First-principles data

Fe3Ni2 (Immm, No. 71)
functional: r2SCAN
Fe 3d PDOS per atom integrated over occupied states: 6.7
barycentre of the filled part of the Fe 3d band referenced to the Fermi energy: -3.08 eV
Ni 3d PDOS per atom integrated over occupied states: 8.8
barycentre of the filled part of the Ni 3d band referenced to the Fermi energy: -2.55 eV

Ba2Co4O11Tb2 (P2, No. 3)
functional: r2SCAN+U
O 2p PDOS per atom integrated over occupied states: 5.1
barycentre of the filled part of the O 2p band referenced to the Fermi energy: -3.09 eV

HfO6PtSr2 (P21/c, No. 14)
functional: r2SCAN
Pt 5d PDOS per atom integrated over occupied states: 7.6
band center ε_5d − E_VBM of occupied Pt states: -3.84 eV
Hf 5d PDOS per atom integrated over occupied states: 1.9
band center ε_5d − E_VBM of occupied Hf states: -3.94 eV
O 2p PDOS per atom integrated over occupied states: 5.1
band center ε_2p − E_VBM of occupied O states: -3.09 eV

Ag9La3Pd2 (Immm, No. 71)
functional: r2SCAN
Ag 4d PDOS per atom integrated over occupied states: 9.8
barycentre of the filled part of the Ag 4d band referenced to the Fermi energy: -5.00 eV

Au2CaSi (Cmcm, No. 63)
functional: r2SCAN
Au 5d PDOS per atom integrated over occupied states: 9.7
barycentre of the filled part of the Au 5d band referenced to the Fermi energy: -5.27 eV
Si 3p PDOS per atom integrated over occupied states: 3.4
barycentre of the filled part of the Si 3p band referenced to the Fermi energy: -3.78 eV

Fe8O23Sr8 (I4/mmm, No. 139)
functional: r2SCAN+U
Fe 3d PDOS per atom integrated over occupied states: 5.6
barycentre of the filled part of the Fe 3d band referenced to the Fermi energy: -5.97 eV
O 2p PDOS per atom integrated over occupied states: 5.1
barycentre of the filled part of the O 2p band referenced to the Fermi energy: -2.65 eV

EuSn3 (Pm-3m, No. 221)
functional: r2SCAN
Eu 5d PDOS per atom integrated over occupied states: 2.1
barycentre of the filled part of the Eu 5d band referenced to the Fermi energy: -3.40 eV
Eu 4f PDOS per atom integrated over occupied states: 6.8
barycentre of the filled part of the Eu 4f band referenced to the Fermi energy: -0.62 eV
Sn 5s PDOS per atom integrated over occupied states: 1.5
barycentre of the filled part of the Sn 5s band referenced to the Fermi energy: -6.99 eV

Al5PdSc6 (Cmmm, No. 65)
functional: r2SCAN
Sc 3d PDOS per atom integrated over occupied states: 1.9
barycentre of the filled part of the Sc 3d band referenced to the Fermi energy: -1.97 eV
Pd 4d PDOS per atom integrated over occupied states: 9.2
barycentre of the filled part of the Pd 4d band referenced to the Fermi energy: -3.54 eV
Al 3p PDOS per atom integrated over occupied states: 2.5
barycentre of the filled part of the Al 3p band referenced to the Fermi energy: -2.65 eV

Ni2PdSc3Sn3 (P-62m, No. 189)
functional: r2SCAN
Sn 5s PDOS per atom integrated over occupied states: 1.4
barycentre of the filled part of the Sn 5s band referenced to the Fermi energy: -8.23 eV
Sn 5p PDOS per atom integrated over occupied states: 3.1
barycentre of the filled part of the Sn 5p band referenced to the Fermi energy: -3.30 eV

BRh3Sn (R-3m, No. 166)
functional: r2SCAN
B 2p PDOS per atom integrated over occupied states: 2.2
barycentre of the filled part of the B 2p band referenced to the Fermi energy: -4.39 eV

CaLaZn2 (Fm-3m)
functional: r2SCAN
La 5d PDOS per atom integrated over occupied states: 3.2
barycentre of the filled part of the La 5d band referenced to the Fermi energy: -1.59 eV
La 4f PDOS per atom integrated over occupied states: 0.2
barycentre of the filled part of the La 4f band referenced to the Fermi energy: -0.77 eV
Zn 3d PDOS per atom integrated over occupied states: 10
barycentre of the filled part of the Zn 3d band referenced to the Fermi energy: -7.18 eV

BaGaPt2Zn (I-4m2, No. 119)
functional: r2SCAN
Ba 5p PDOS per atom integrated over occupied states: 6.0
barycentre of the filled part of the Ba 5p band referenced to the Fermi energy: -13.28 eV
Pt 5d PDOS per atom integrated over occupied states: 9.2
barycentre of the filled part of the Pt 5d band referenced to the Fermi energy: -3.17 eV
Zn 3d PDOS per atom integrated over occupied states: 10
barycentre of the filled part of the Zn 3d band referenced to the Fermi energy: -7.33 eV